Calculations on T-phase BFO with rev-vdW-DF2 yield a formation energy per atom of -1.4 eV/atom.

Calculations on Zr3Sr2BaO9 [P-3m1] with MACE-MPA-0 (machine-learned potential) yield a formation energy per atom of -3.4 eV/atom.

Calculations on RuAl2BaO6 [P21/m] with PBEsol yield a formation energy per atom of -2.2 eV/atom.

Calculations on MoVS4 [P-6m2] with LDA (remark: doubtful: it includes the strain energy of another functional's geometry) yield a formation energy per atom of -1.1 eV/atom.

With MACE-MPA-0 (machine-learned potential), we obtain for Pb2SrBaO6 [Pmma] (Pmma-type order, 33% pairs of dissimilar atoms) a formation energy per atom of -1.9 eV/atom.

Calculations on TiCl3 (titanium(III) chloride) [P-31m] with MACE-MPA-0 (machine-learned potential) (remark: doubtful: it includes the strain energy of another functional's geometry) yield a formation energy per atom of -1.7 eV/atom. As measured, TiCl3 (α, BiI3 type, R-3) has a formation enthalpy of -691 kJ/mol.

Calculations on SnHfSr3O7 [I4mm] with PBEsol yield a formation energy per atom of -2.9 eV/atom.

With PBE, we obtain for AlW3NbN5 [P3m1] a formation energy per atom of -0.4 eV/atom.

Calculations on Cr5Rb4O12 [P1] with PBE+U yield a formation energy per atom of -2.0 eV/atom.

With PET-MAD-S 1.6 (machine-learned potential), we obtain for Ti2Hf2C3N [R3m] a formation energy per atom of -1.3 eV/atom.

Calculations on CdInS2Cl [P2/m] with LDA yield a formation energy per atom of -0.7 eV/atom.

Calculations on WHf2ZrS5Se3 [Pm] with r2SCAN+D3(BJ) yield a formation energy per atom of -1.3 eV/atom.

Calculations on a sheet of HfSSe with PBE yield a formation energy per atom of -1.5 eV/atom.

Calculations on Ca6PBiCl6 [P4/mmm] with PET-OMAD-S (machine-learned potential) yield a formation energy per atom of -1.9 eV/atom.

With PET-OMat-S (machine-learned potential), we obtain for Ni5PtCoMn [Pmmm] a formation energy per atom of -0.1 eV/atom.

Calculations on Ga2NI [P-6m2] with r2SCAN (remark: doubtful: it includes the strain energy of another functional's geometry) yield a formation energy per atom of 0.0 eV/atom.